First-principles data

crystal & symmetry & case & functional & remark & result \\
\hline
α-quartz SiO$_2$ & P3$_2$21, trigonal & substitutional carbon impurity at the oxygen site (C$_{O}$), total magnetic moment 2 μB for q = 0 and 1 μB for q = -1 & HISS + one-dimensional multiphonon theory with HSE06 coupling & from an extrapolated curve; depends on where the coupling is taken; such values missed their lab check badly, and real capture can be far faster & σ$_n$ (direct multiphonon, 300 K, q = 0) 1.2e-19 cm² \\
SiMe3F adsorbed on hydroxylated α-Al2O3(0001), with 15.3 bridging OH per nm² & - & intact molecule, surface coverage 0.73 nm^-2 & RPBE-D3//r2SCAN+rVV10 & not checked against measurements & E$_{ads}$ (negative for stable adsorption) -0.54 eV \\
BuNH2 adsorbed on bare W(110) & - & intact molecule, surface coverage 0.88 nm^-2 & rev-vdW-DF2 & - & shortest N_ads–W_surf bond distance 2.30 Å \\
wurtzite ZnO with Sr on 33.3% of the cation sites & - & stress-free, one quasi-random Zn32Sr16O48 cell, single domain & r2SCAN+rVV10 & not checked against measurements; linear only in small strains & piezoelectric coefficient e$_{33}$ 1.06 C/m²; piezoelectric coefficient e$_{31}$ -1.37 C/m²; piezoelectric coefficient e$_{15}$ -0.70 C/m²; effective piezoelectric stress coefficient e$_{31}$,f of a clamped film -2.05 C/m² \\
(11$\bar{2}$0) 180° domain wall in wurtzite Al$_{0.833}$Gd$_{0.167}$N & - & armchair IDB, one randomly generated alloy supercell, N = 240 sites & HSE06 on r2SCAN+rVV10 geometries & not checked against measurements & domain wall energy 239 mJ/m² \\
orthorhombic HfPtSi & Pnma, orthorhombic & r²SCAN geometry, b < a < c setting & LAK & its Fermi surface is small, so slight doping could change this greatly & resistivity–mean free path product for transport along a, constant-λ approximation 199 ×10⁻¹⁶ Ω m²; ρλ along the b axis at constant λ 112 ×10⁻¹⁶ Ω m²; (ρ₀λ)_c, constant mean free path 213 ×10⁻¹⁶ Ω m²; resistivity × mean free path (constant MFP, based on direction-averaged conductivity) 161 ×10⁻¹⁶ Ω m² \\
amorphous In-Ga-Zn-O (In:Ga:Zn = 3:1:2) & - & In atom (bonded to 5 O at 2.07 to 2.28 Å), defect-free, melt-quenched sample 1 & LAK on r2SCAN geometries & such values missed their lab check, which had only other elements; a learned potential made the glass & ¹¹⁵In quadrupolar coupling constant C_Q 94 MHz \\
In + Tl system (two neutral atoms in free space) & - & lowest electronic state found, relative to the separated-atom limit & scalar-relativistic CCSD(T) & not checked against measurements & energy relative to the separated atoms at R = 0.9 Å 531.2 eV; energy relative to the separated atoms at R = 1 Å 339.7 eV; energy relative to the separated atoms at R = 1.1 Å 222.4 eV \\
CO$_2$(a) → CO(a) + O(a) on the Ru(0001) surface with a preadsorbed oxygen density of 5.9 atoms/nm² & - & in-plane cell area 1.02 nm² & harmonic transition-state theory on RPBE//rev-vdW-DF2 & the barrier may be too high, as the path starts above the reactants' lowest state & log10 of the reverse reaction rate per site in s⁻¹ at unit coverages and 300 °C -1.0; log10 of the reactive uptake coefficient at 300 °C, excluding site blocking by the layer -14.8 \\
the reaction Ni(iPr-amd)2* → Ni(CH3CH(CH2)NC(CH3)NCH(CH3)CH3)(iPr-amd)* + H* on Al/Ni-terminated NiAl(110) precovered with 2.4 CH3 per nm² & - & 1.64 nm² cell, iPr-amd: N,N'-diisopropylacetamidinate & rev-vdW-DF2 & this method missed its lab check on clean surfaces' barriers; the clean surface was searched harder than the layer; it binds differently on the clean surface & change in apparent activation energy relative to the clean surface, both measured from the gas phase 0.77 eV \\
interstitial fluorine in low-density amorphous InGaZnO$_4$ (5.24 g/cm³) & - & fluoride site in the -1 state, F–cation distances 2.01 Å (Zn) and 2.16 Å (In), E$_F$ at the CB edge, ref. ½F$_2$ & HISS & a learned potential made the glass; not checked against measurements; one site in one model & energy of formation for charge state -1 -4.38 eV \\
interstitial C at the Σ3 (112)[1-10] symmetric tilt grain boundary in fluorite CoSi2 & - & 0.96 at/nm² of solute & RPBE & not checked against measurements & minimum E$_{seg}$ with respect to an equivalent bulk CoSi$_2$ site (negative if bound) -1.00 eV \\
amorphous indium gallium oxide with an atomic In:Ga ratio of 3:1 & - & O atom (bonded to 3 In and 1 Ga at 1.90 to 2.48 Å), defect-free, melt-quenched sample 2 & r2SCAN with semicore states & such values missed their lab check; a learned potential made the glass & C_Q(¹⁷O) -2.35 MHz \\
cubic RuAl & Pm$\bar{3}$m, cubic & Zr substituting for Al at the (110) antiphase boundary, R = 1/2[1$\bar{1}$1], after in-plane sliding away from the ideal structure & DFT (r2SCAN) & - & QTAIM charge of Zr in the site adjacent to the fault plane 1.51 e; nearest-neighbor distance of Zr on the site nearest the fault plane 2.623 Å; Q$_{Bader}$(Zr), far from the fault 1.59 e; shortest bond length of Zr in the bulk-like region away from the fault 2.659 Å; relaxation volume at a bulk-like site far from the fault plane 8.6 Å^3 \\
dissociation of adsorbed H$_2$ into 2 adsorbed H atoms on Mo(110) at a F precoverage of 10.7 nm⁻² & - & in-plane cell area 1.12 nm² & r2SCAN+rVV10//rev-vdW-DF2 & the same calculation in rev-vdW-DF2 missed its lab check on clean surfaces' barriers; the layer has a lower arrangement that the search missed & reverse E$_a$ relative to isolated adsorbed products 1.05 eV; transition-state energy relative to the gas-phase reactant -0.17 eV; change in apparent activation energy relative to the clean surface, both measured from the gas phase 0.28 eV \\
gas-phase reaction BiMe2(CF3) → BiMe2 + CF3 & - & - & a collision-limit estimate on ωB97M-V//PBE0-D3(BJ) & not checked against measurements & log10 of an upper bound on the high-pressure rate constant in s⁻¹ at 200 °C -6.3; log10 of an upper bound on the high-pressure rate constant in s⁻¹ at 300 °C -2.0; log10 of an upper bound on the high-pressure rate constant in s⁻¹ at 400 °C 1.0 \\